| Crystal | Space group | Case | Functional | Remark | Result | measured |
|---|---|---|---|---|---|---|
| BaSe2 | C2/c | point defect Cl_Se, defect formation energy minimized over growth conditions | r2SCAN+rVV10 with HSE06 band edges | - | formation energy with the Fermi level at midgap 0.66 eV | - |
| lithium niobate-type MgTiO3 | - | point defect Al_Ti | r2SCAN with HSE06 band edges | further charges may be stable | FWHM at 300 K of the luminescence from electron capture by a centre of charge 0 0.72 eV | - |
| wurtzite ZnO | - | point defect As_O | r2SCAN with HSE06 band edges | further charges may be stable | transition level ε(+1/+3) measured from the VBM 0.90 eV; transition level ε(+1/+3) measured down from the CBM 1.63 eV; transition level ε(-1/0) measured from the VBM 2.00 eV; transition level ε(-1/0) measured down from the CBM 0.53 eV | ZnO (P63mc): defect level above the valence band = 164 meV (for As, As-related acceptor, deeper of two, photoluminescence) |
| PaHSe2 | R3m | - | r2SCAN+rVV10 | - | energy above the convex hull 0.0 meV/atom; cohesive energy (E_coh) 4.95 eV atom⁻¹; density 7.50 g/cm^3; energy of formation including the spin-orbit interaction -1.324 eV atom⁻¹ | - |
| ferroelectric orthorhombic HfO2 | - | (La_Hf–Zr_Hf) defect complex | DFT-HSE06 | the host may rearrange around La_Hf–Zr_Hf(+1); the host may rearrange around La_Hf(+1) | pairing energy ((La_Hf-Zr_Hf)^{•} from La_Hf^{•} + Zr_Hf^{×}, positive = bound) -0.01 eV | - |
| c-Zr3N4 | I-43d | point defect H_i, defect formation energy minimized over growth conditions | r2SCAN with HSE06 band edges | - | defect formation energy ΔHD,q (q = +1, EF = EV) 0.68 eV; defect formation energy ΔHD,q (q = 0, EF = EV) 2.24 eV | - |
| Cu2MoSe4 | P-42m | point defect Se_i | r2SCAN+rVV10 with HSE06 band edges | - | N_unpaired (q = +1) 1; N_unpaired (q = 0) 0.00 | - |
| H-type La2Si2O7 (0 0 1) surface | - | O-terminated, with LaO3 beneath, from the bulk band edges | DFT-HSE06 | - | ionization potential 7.38 eV | - |
| InAsSe3 | Cmc21 | point defect Ce_In, defect formation energy minimized over growth conditions | r2SCAN+rVV10 with HSE06 band edges | further charges may be stable | formation energy with the Fermi level at midgap 1.06 eV | - |
| calcite-type InBO3 (10-17) surface | R-3c | terminated by half a layer of InO2, with BO beneath | DFT-r2SCAN | - | perpendicular relaxation of the outermost indium atoms away from the slab's central plane -0.63 angstrom; perpendicular relaxation of the outermost oxygen atoms away from the slab's central plane -0.03 angstrom | - |
| olivine-type Mg2SnS4 | - | point defect S_i | r2SCAN with HSE06 band edges | further charges may be stable | transition level ε(0/+2) measured from the VBM 0.94 eV; transition level ε(0/+2) measured down from the CBM 2.30 eV; transition level ε(-1/0) measured from the VBM 2.90 eV; transition level ε(-1/0) measured down from the CBM 0.35 eV; transition level ε(-2/-1) measured from the VBM 3.01 eV; transition level ε(-2/-1) measured down from the CBM 0.23 eV | - |
| CoP2O6 (1 0 0) surface | C2/c | terminated by O (out of PO), with half a layer of Co, O, P (out of PO) and O beneath | r2SCAN+U | - | E − E_VBM of occupied surface states 0.17 eV; empty surface state depth below EC 0.35 eV; mean tensile surface stress (τ11 + τ22)/2 0.6 N/m | - |
| Al2O3 | R-3c | Si migration by the interstitial mechanism, corundum, charge 0 | DFT-r2SCAN | - | 2D migration barrier in the (0 0 1) plane 2.20 eV; upper bound for the barrier height of long-range 3-D migration 2.50 eV | - |
| SrCo2Ge2 (1 0 3) surface | I4/mmm | Co-terminated, with Ge beneath | DFT-r2SCAN | - | perpendicular relaxation of the outermost cobalt atoms away from the slab's central plane -0.44 angstrom | - |
| Ga(NH3)F3 (1 0 0) surface | Aem2 | terminated by half a layer of F, with H beneath, from the bulk band edges | DFT-HSE06 | - | ionization potential 9.73 eV | - |
| MnGe (1 1 1) surface | P213 | terminated by half a layer of Ge, with 3 Mn beneath and, on the other side, terminated by half a layer of Ge, with Mn beneath | DFT-r2SCAN | - | average surface energy 1.17 J m-2; mean tensile surface stress averaged over in-plane directions 0.6 N/m | - |